Crystal & Symmetry & System & Theory & Remark & Result \\
\hline
Ti3CoPd2Ge3 & Amm2, No. 38 & - & r²SCAN & - & volume 14.9 Å³/atom \\
YGe & P63/mmc, No. 194 & started as wurtzite & SCAN & - & density of states within about 0.2 eV of the Fermi level 1.163 states/eV per atom; mean Fermi velocity 2.915 10⁵ m/s \\
CaLaIr4As4 & P4/mmm, No. 123 & +4.5% biaxial strain in the (001) plane & r²SCAN & doubtful & density of states within about 0.2 eV of the Fermi level 0.726 states/eV per atom \\
HfZrMoTe6 & P3m1, No. 156 & - & rev-vdW-DF2 & - & energy of formation -0.57 eV/atom \\